Task: estimate the r2SCAN+U result for NiCoFeO2(BO3) (Pbam).
Answer: V/N 9.6 Å3/atom